DFT results

tetragonal hafnium zirconium titanium oxide HfZr2TiO8 (I-4) was studied in WC (remark: doubtful: it includes the strain energy of another functional's geometry), where its excess enthalpy over a mechanical mixture of I-42m HfZr3O8 and I-42m HfTi3O8 equals -19.31 meV atom⁻¹.